Simulation summary

We ran r²SCAN on orthorhombic CaInBr3 (Cmcm, #63) and found that its magnetic moment is 0.0 μB/atom.
When the (100) facet of monoclinic Y6Ir5 (C2/m, #12) is calculated with r²SCAN+rVV10, the surface formation energy is 1.2 J m⁻².
When orthorhombic AlNb3O9 (Pmc2_1, #26) is calculated with r²SCAN, the density ρ is 4.85 g/cm³, the energy relative to the most stable decomposition products is 126 meV per atom and the E_coh per atom is 6.58 eV/atom.
When SrBi2O6 (P-31m) is calculated with HSE, the calculated energy band gap is 2.8 eV. When SrBi2O6 (P-31m) is measured, the optical gap is 2.0 eV (diffuse reflectance).
We ran a fit to the RPA's screening (on r²SCAN's bands) on monoclinic AgCdGaTe3 (Cm, #8) and found that its screening parameter is 1.14 Å⁻¹.
We ran r²SCAN on BiIrO4 (P21/c) and found that its ΔEf is -1.0 eV/atom.
When orthorhombic Cu3NbTe2S2 (Cmm2, #35) is calculated with r²SCAN+rVV10, the magnetic moment is 0.0 μB/atom.
We ran r²SCAN+D4 on LaTe5 (Cmcm) and found that its volume is 38 Å^3/atom.
When NaNbS2 (P63/mmc) is calculated with r²SCAN, the lattice contribution to the thermal conductivity at room temperature, maximized over direction (Boltzmann equation, r2SCAN functional) is 18.91 W m⁻¹ K⁻¹.
We ran GGA-PBEsol on the (510) facet of tetragonal Ti3Si (P4_2/n, #86) and found that its surface formation energy is 2.3 J m⁻².
When monoclinic Ba12Pd5Cu (C2/m, #12) is calculated with r²SCAN with the coupling to phonons, the r2SCAN Sommerfeld coefficient is 30.64 mJ/(mol K²).
We ran r²SCAN on the (0001) facet of rhombohedral LaSeI (R-3m, #166) and found that its E_vac − E_VBM is 6.4 eV.
We ran r²SCAN+rVV10 on monoclinic BiClF2 (P2_1/m, #11) and found that its shear modulus G is 25 GPa and its tensile modulus is 66 GPa.
We ran Boltzmann equation in r²SCAN+U, with O's mass set to 52 on spinel magnesium chromite (temperature: 300, mass of: O, mass: 52.0) (remark: without scattering by spins) and found that its lattice thermal conductivity along the b axis at room temperature (BTE, r2SCAN+U) with the atomic mass of one element modified is 39.72 W m⁻¹ K⁻¹ and its phonon thermal conductivity in the c direction at room temperature from the BTE with r2SCAN+U force constants and an artificial mass for one element is 39.72 W m⁻¹ K⁻¹.
When monoclinic Ga2Si2O7 (P2_1/c, #14) is calculated with r²SCAN, the phononic thermal conductivity κph parallel to the crystallographic a axis at 600 K from the BTE at the r2SCAN level is 5.21 W m⁻¹ K⁻¹, the lattice thermal cond. κ_latt ∥ b (T = 600 K, r2SCAN, Boltzmann eq.) is 5.19 W m⁻¹ K⁻¹, the lattice thermal conductivity along the c axis at 600 K (BTE, r2SCAN) is 4.43 W m⁻¹ K⁻¹, the mean free path above which phonons carry half of the heat at 600 K (Boltzmann transport, r²SCAN) is 32.9 nm, the mean κ_lat at 600 K with no phonon–isotope scattering (r2SCAN phonon BTE) is 5.02 W m⁻¹ K⁻¹ and the fractional four-phonon contribution to the inverse lifetime of heat-carrying phonons at 600 K from Boltzmann transport theory at the r2SCAN level is 11.3 %.
When monoclinic Ti2V3C4 (C2/m, #12) is calculated with r²SCAN, the C* value in CIELAB colour space is 5, the L* value is 76, the b* (yellowness/blueness) is 4, the minimum plasma energy over polarizations is 3.22 eV, the intermediate-to-maximum principal plasma frequency ratio is 0.89 and the flat-surface solar absorptance is 47 %.
When K3TiSe3 (C2/m) is calculated with r²SCAN+rVV10, the magnetic moment is 0.0 μB/atom.
We ran phonons alone in r²SCAN, at 300 K on orthorhombic HoPtGa (Pnma, #62) and found that its mean free path of conduction electrons at room temperature with the r2SCAN meta-GGA is 5.2 nm.
When Ni7GaAs2 (I4/mmm) is calculated with r²SCAN, the magnetic moment is 0.0 μB/atom.
We ran r²SCAN+rVV10 on ZrSnSe4 (Imm2) and found that its phononic thermal conductivity κph parallel to the crystallographic a axis at room temperature from the BTE at the r2SCAN level is 5.25 W m⁻¹ K⁻¹, its lattice thermal cond. κ_latt ∥ b (T = 300 K, r2SCAN, Boltzmann eq.) is 3.15 W m⁻¹ K⁻¹, its lattice thermal conductivity along the c axis at room temperature (BTE, r2SCAN) is 0.86 W m⁻¹ K⁻¹, its mean free path above which phonons carry half of the heat at room temperature (Boltzmann transport, r²SCAN) is 29.7 nm, its mean κ_lat at room temperature with no phonon–isotope scattering (r2SCAN phonon BTE) is 3.12 W m⁻¹ K⁻¹ and its fractional four-phonon contribution to the inverse lifetime of heat-carrying phonons at room temperature from Boltzmann transport theory at the r2SCAN level is 10.9 %.
When β-TaON (P21/c) (temperature: 300, grain: 20) is calculated with Boltzmann equation in PET-MAD, on a structure that the potential relaxed and DFT didn't, the average lattice thermal conductivity at room temperature for a grain size of 20 nm (BTE, machine-learning potential) is 7.39 W m⁻¹ K⁻¹.
When tetragonal ScAgIn2 (P4/mmm, #123) is calculated with r²SCAN, the K0 is 77 GPa.
We ran r²SCAN+rVV10 on the (0001) facet of hexagonal InAlSe3 (P6_1, #169) (remark: may be polar) and found that its surface formation energy is 0.5 J m⁻².
When orthorhombic LaMg4Pd (Pmma, #51) is calculated with linear response in r²SCAN, the electron-phonon coupling parameter λel-ph is 0.47.